- Zn-Ta codoped zincblende AlN with 33.3% and 16.7% of the cations replaced, respectively, unstressed, disorder represented by a single Al24Zn16Ta8N48 quasirandom cell: HSE06 on r2SCAN+rVV10 geometries (remark: not checked against measurements) energy relative to the wurtzite-type (B4) structure 55.0 meV per formula unit
- layered hexagonal Al0.75Sc0.25N with Ge donors on 18.8% of the cation sublattice and compensating metal-site vacancies on 6.25% of it, flat layers imposed, unstressed, disorder represented by a single Al24Sc12Ge9N48 quasirandom cell: HSE06 on r2SCAN+rVV10 geometries (remark: not checked against measurements) energy relative to the wurtzite-type (B4) structure 157.8 meV per formula unit
- Sc-substituted GaN in the layered hexagonal phase, kept flat, with Sc at 25% cation-site occupancy, unstressed, disorder represented by a single Ga36Sc12N48 quasirandom cell: PBEsol (remark: not checked against measurements) energy relative to the wurtzite-type (B4) structure 248.3 meV per formula unit
- Ca/Hf co-doped rocksalt GaN with 25% Ca and 25% Hf on the cation sites, unstressed, disorder represented by a single Ga24Ca12Hf12N48 quasirandom cell: HSE06 on r2SCAN+rVV10 geometries (remark: the same calculation in r2SCAN+rVV10 missed its lab check) energy relative to the wurtzite-type (B4) structure 175.4 meV per formula unit
- rs-Ga0.75Sc0.25N with 33.3 cation% Al, unstressed, disorder represented by a single Ga20Al16Sc12N48 quasirandom cell: r²SCAN (remark: the same calculation in r2SCAN+rVV10 missed its lab check) energy relative to the wurtzite-type (B4) structure 402.0 meV per formula unit
- vacancy-compensated Hf-doped rocksalt Al0.67Sc0.33N (Hf on 12.5% and vacancies on 4.17% of all cation sites), unstressed, disorder represented by a single Al24Sc16Hf6N48 quasirandom cell: LDA (remark: the same calculation in r2SCAN+rVV10 missed its lab check) energy relative to the wurtzite-type (B4) structure -57.2 meV per formula unit
- Lu-substituted Al0.75Sc0.25N in the zinc blende structure, with a Lu cation site fraction of 2.08%, unstressed, disorder represented by a single Al35Sc12LuN48 quasirandom cell: HSE06 on r2SCAN+rVV10 geometries (remark: not checked against measurements) energy relative to the wurtzite-type (B4) structure 110.4 meV per formula unit
- Zn/Si co-doped rocksalt AlN with 12.5% Zn and 12.5% Si on the cation sites, unstressed, disorder represented by a single Al36Zn6Si6N48 quasirandom cell: HSE06 on r2SCAN+rVV10 geometries (remark: the same calculation in r2SCAN+rVV10 missed its lab check) energy relative to the wurtzite-type (B4) structure 421.7 meV per formula unit